LDA run on CrAsSe4 (space group No. 12), spiral magnetic structure, 120° turn angle finished: highest spin moment of any atom = 2.048 Bohr magnetons, total energy with respect to the solution started from parallel spins = 98.38 meV per Cr atom
PBEsol run on Zn6Se5Te (space group P-3m1) finished: formation energy per atom = -0.37 eV/atom